## Si dangling bond (backed by one Ge, one O and one Si) with P in place of the Si near the interface of HfO2/SiO2 on Si0.5Ge0.5(001) strained to Si, 0.6 Å into Si0.5Ge0.5 from interface 1 (top (001) face of Si0.5Ge0.5, in contact with SiO2)
HISS results
remark: one site in one model; not checked against measurements
passivation reaction energy (negative if exothermic) exchanging atoms with black P and Si (Fermi level at mid-gap of Si0.5Ge0.5): -0.28 eV